Computed values

Crystal	Space group	Functional	Other spins edge below the valence band top [eV]	Other spins edge above the conduction band bottom [eV]
F3Ni	R-3, no. 148	r2SCAN+U	0.10	0.57
C22H16CoN14S2	P-1, no. 2	r2SCAN+rVV10	0.62	0.73
AgBr6GdNa2	C2, no. 5	r2SCAN+rVV10	0.02	0.97
ClEuH	P4/nmm, no. 129	r2SCAN meta-GGA	3.46	0.46
MgO48P12V8	P1, no. 1	r2SCAN+U	1.02	0.14
BaF6SnV	P1, no. 1	r2SCAN+U	2.69	0.02
BiK4Pu3Se8	R-3m, no. 166	r2SCAN+rVV10	1.14	0.67
C10H9CuN3O6PV	P-1, no. 2	r2SCAN+rVV10	0.04	1.02
O13P2V4	P1, no. 1	r2SCAN+U	1.38	0.88
CrF6In	C2/m, no. 12	r2SCAN+U+rVV10	2.05	0.33
Ag2F6H3	C2/c, no. 15	r2SCAN meta-GGA	0.30	3.15
AgCrF6	P-1	r2SCAN+U+rVV10	0.41	1.80
C5H11CoNO7S	P2_1, no. 4	r2SCAN+rVV10	0.37	1.29
Ce3K3Se8Th	R-3m, no. 166	r2SCAN+rVV10	0.03	0.04
CaF8LiW	I-4, no. 82	r2SCAN+U	2.42	0.47
CaO8Ti4	C2/m, no. 12	r2SCAN+U	3.03	0.05
Mn15NiO32	R-3m, no. 166	r2SCAN+U	0.24	0.19
Cs6MnTe4	P63mc	r2SCAN+rVV10	0.20	0.12
Eu3F10Rb	Fm-3m, no. 225	r2SCAN meta-GGA	1.27	3.76
O6PtPuSr	P-31c, no. 163	r2SCAN meta-GGA	0.27	0.62
CsTl2CeBr6	P21/c	r2SCAN+U	0.90	0.84
Be2CrF8Rb	R-3, no. 148	r2SCAN+U	1.23	0.83
Cl4V	P-1, no. 2	r2SCAN+U+rVV10	1.69	0.89
CrO8Rb3	I-42m, no. 121	r2SCAN meta-GGA	0.00	0.03
NiO6PtSr3	R-3c, no. 167	r2SCAN+U	0.14	0.21
A-site-ordered spinel Cr4FeLiO8	-	r2SCAN+U	0.33	1.44
F5NiSr	P2_12_12_1, no. 19	r2SCAN+U	0.98	1.53
CoSeO4·5H2O	P-1, no. 2	r2SCAN+U+rVV10	0.35	0.07
CsInNpF6	P312	r2SCAN+U	0.34	0.24
Y6IrBr10	P-1	r2SCAN+rVV10	0.07	0.81
C9H10CuN6O	P-1	r2SCAN+rVV10	0.21	0.29
Cl5Na2Np	Cmcm, no. 63	r2SCAN+U	1.82	0.80